ilmenite-type MgGeO3 | r2SCAN+U | magnetic moment 0.00 μ_B/atom
Al1 Cd1 Sb1 Te1 [R3m], temperature: 600, bands: hse06, doping: 20 | Boltzmann transport at a constant relaxation time (r2SCAN's bands fitted to HSE06's, with spin-orbit coupling) | S (p-type, 10²⁰ cm⁻³, 600 K, constant τ) 161 uV/K | transport effective mass of holes for p = 10²⁰ cm⁻³ at 600 K 0.53 mₑ | p-type Fermi surface complexity factor N_v*K* at 10²⁰ cm⁻³ and 600 K 1.6 | maximum p-type power factor at 600 K (τ = 10 fs) 15.6 μW/(cm K²) | (S²σ)_max for hole doping along the highest-PF axis (CRTA, τ = 10 fs, T = 600 K) 16.6 μW/(cm K²) | p-type PF_best/PF_worst at 600 K and the optimal doping for the best axis 1.2
Na3 O4 V1 [Pmn2_1] | r2SCANh | calculated band gap E_g 5.48 eV
AgZnGaTe3 [I-42d] | r2SCAN+rVV10 | magnetic moment 0.00 μ_B/atom